Computed values

compound  space group  case  theory  remark  calculated band gap [eV]  lab value
In2TiO5  Cmcm  -  HISS  -  5.06  -
MgMnNi4Au2N2  I4/mmm  (100) biaxial strain, ε = -2%  DFT (PBEsol)  not the ground state  0.00  -
HRhS2  Pmn21  (010) biaxial strain, ε = +2%  DD-RSH-CAM  doubtful: the k-points may have missed a band edge, or a crossing of bands  1.51  -
HfSn2GeO8  Cmm2  -  hybrid DFT (HSE06)  -  3.69  -
SrIr2O6  P-31m  -  DFT (PBEsol)  -  0.00  -
orthorhombic NiGe  Pnma  uniaxial strain ε = +1% along [001]  r2SCAN+rVV10  -  0.00  -
Y3IrZn2Al3  P-62m  -  TM  -  0.00  -
YSc4InN6  P3m1  -  hybrid DFT (HSE06)  -  1.38  -
BaCdIn3  I-4m2  -2% uniaxial strain along [100]  hybrid DFT (HSE06)  -  0.00  -
Sc2TiGa  P4/mmm  -  r2SCAN+SOC  -  0.00  -
ordered Ta0.5Nb0.5PtS3Se  Cm  (001) biaxial strain, ε = -1.5%  HSE06+D3(BJ)  -  0.00  -
Ag4CuAl5  P4/mmm  -  DFT (r2SCAN)  -  0.00  -
Pb3O4  Pbam  -  hybrid DFT (HSE06)  -  1.88  Pb3O4 (red lead, P42/mbc): band gap = 2.14 eV
ordered V3Al0.5Ga0.5  Pm-3  -  DFT (r2SCAN)  -  0.00  -
IrPdSi2  Pmn21  -  optB88-vdW  -  0.00  -
Ga2PbBr6  R3  -4.5% biaxial strain in the (0001) plane  DFT-LDA  -  2.51  -